Q: What does rev-vdW-DF2 give for dissociation of adsorbed SiH2I2 into SiHI2* and H* on Si-terminated MoSi2(112) (tetragonal phase) bearing 4.0 N(CH3)2 per nm² (1.24 nm² cell) (remark: this method missed its lab check on clean surfaces' barriers)?
A: The E_TS − E_IS, with the adsorbed reactant as initial state is 0.93 eV and the E_TS − E(gas-phase reactant) is 0.52 eV.

Q: What does harmonic transition-state theory on rev-vdW-DF2 give for the reaction (Cp)* → cyclo[CCHCHCHCH]* + H* on Si-terminated MnP-type RhSi(011) (axes b < a < c) precovered with 12.6 Si per nm² (1.58 nm² cell) (remark: this method missed its lab check on clean surfaces' barriers; the surface itself rearranges; the barrier may be too high, as the path starts above the reactants' lowest state; the search may have missed a lower arrangement of the layer)?
A: The log10 of the forward rate constant in s⁻¹ at 200 °C is 2.2, the log10 of the forward rate constant in s⁻¹ at 300 °C is 4.3, the log10 of the forward rate constant in s⁻¹ at 400 °C is 5.7 and the lg(k_rev/s⁻¹) at 300 °C, site-normalised, unit coverages is 1.6.

Task: estimate the rev-vdW-DF2 result for bulk solid Cr(C5H5)(CO)3H (molecular crystal, space group P21/c, 4 formula units per primitive cell).
Answer: mean bond length ⟨d(Cr–C)⟩ 2.057 angstrom, min. intermol. H-H dist. 1.64 angstrom, shortest intermolecular oxygen–hydrogen contact distance 2.37 angstrom, shortest intermolecular oxygen–carbon contact distance 3.18 angstrom and shortest intermolecular chromium–carbon contact distance 4.29 angstrom

Q: What does optB88-vdW//rev-vdW-DF2 give for an adlayer of atomic O on Al/Cu-terminated η2-CuAl(001) (axes b < c < a) (1.23 nm² cell) (remark: not checked against measurements)?
A: The average formation energy per adsorbate at a coverage of 0.8 nm⁻², relative to gas-phase O2 is -3.90 eV.

Task: estimate the DD-RSH-CAM result for K(Y) in rhombohedral YOF (remark: the carriers may be the host's own; a charge may not be stable; the host's gap may be too wide).
Answer: transition level ε(2+/+) measured from the VBM 1.90 eV and transition level ε(2+/+) measured down from the CBM 6.62 eV

Q: What does r²SCAN+rVV10 give for the reaction N-GaMe2* + NH3 + NH3 → N-GaMe(NH2)* + CH4 + NH3 (co-reactant's ligand exchange; following N-H* + GaMe3 → N-GaMe2* + CH4; the grafted Ga is bonded to one N and one NH2 of the surface) on β-Si3N4(0001) terminated with 6.0 NH2 and 6.0 NH groups per nm² (1.50 nm² cell) (remark: charges from the smooth valence density)?
A: The Bader atomic charge on the reacting Ga centre at the saddle point is 1.50 e and the Bader atomic charge on the reacting C centre at the saddle point is -0.40 e.

Task: estimate the r²SCAN+rVV10 result for one S atom on free-standing monolayer h-BN with a tetravacancy centred on a missing N (the N and its three neighbours) whose 6 edge atoms are O (remark: barely checked against measurements).
Answer: energy required to remove the atom from its most stable site to the free-atom state 0.24 eV and relative stability vs an adatom on the pristine sheet at the deepest site (negative = more stable) 0.50 eV

Task: estimate the DD-PBE0 result for H interstitial in amorphous In-W-O (In:W = 5:1) (165-atom sample no. 1, Fermi level at the conduction band minimum, against ½H2) (remark: a learned potential made the glass; not checked against measurements).
Answer: formation energy of the most favorable site in the +1 charge state -0.65 eV and defect formation energy at the lowest-energy site (q = -1, only the hydride counted for q = -1) 0.03 eV